First-principles data

With r2SCAN meta-GGA, we obtain for S substituting for C at the Si core of a 30° Shockley partial in SiC (F-43m) (Burgers vector 1/6⟨112⟩, line along ⟨110⟩, glide plane (111), core structure: glide set, with its core atoms paired along the line, one defect per 12.3 Å of line) (remark: this method missed its lab check in Si) an Eb to the dislocation (Eb > 0 attractive), EF − E_VBM = 0.49 eV of 0.81 eV and an Eb to the dislocation (Eb > 0 attractive), EF − E_VBM = 1.72 eV of 0.88 eV.